Simulation summary

Within GGA-PBEsol, Ta4Cu5 (I4/mmm) is found to have a N(E) within ~0.2 eV of EF of 0.641 states/eV per atom.
Al2V3Mo2 (R-3m, rhombohedral) was studied in HSE12s, where its N(E) within ~0.2 eV of EF equals 0.522 states/eV per atom.
Within HSE06 hybrid DFT, A15 Ta3Au (Pm-3n, cubic) (ε_[110] = +2.4%, uniaxial) is found to have a N(E) within ~0.2 eV of EF of 0.891 states/eV per atom.
HfTa3N4 (C2/m) was studied in GGA-PBEsol, where its N(E) within ~0.2 eV of EF equals 0.308 states/eV per atom.
Within r2SCAN meta-GGA, HfIrCu (Cmcm, orthorhombic) is found to have a N(E) within ~0.2 eV of EF of 0.561 states/eV per atom, a Voigt–Reuss–Hill shear modulus of 69.45 GPa, an E_Hill of 186.4 GPa, a Poisson's ratio (Voigt–Reuss–Hill average) of 0.342, a polycrystalline longitudinal sound velocity of 4.394 km s⁻¹ and a polycrystalline transverse sound velocity of 2.154 km s⁻¹.
Within MS-PBEl, HfW3C2N2 (C2/m, monoclinic) is found to have a N(E) within ~0.2 eV of EF of 0.217 states/eV per atom.
Nb4W3Mo2 (P-3m1, trigonal) was studied in HSE06 hybrid DFT, where its N(E) within ~0.2 eV of EF equals 0.480 states/eV per atom.
Within r2SCAN+rVV10, PtVMoS6 (Cm, monoclinic) (P = 2 GPa) is found to have a N(E) within ~0.2 eV of EF of 0.327 states/eV per atom.